Simulation summary

- monoclinic Ta2NbVO10 (No. 6): hybrid DFT (HSE06) mean Nb–neighbor distance (5 nearest neighbors) 1.915 angstrom, mean V–neighbor distance (5 nearest neighbors) 1.798 angstrom